Simulation summary

Compound  Symmetry  Theory  Result
BaIr<sub>2</sub>Sb<sub>2</sub>  P2<sub>1</sub>/m  r²SCAN  volume 23 Å³ per atom
CaMnO<sub>3</sub>  Pnma  r2SCAN, with HSE06's ε∞  highest vibration at Γ, with the longitudinal shift 795 cm⁻¹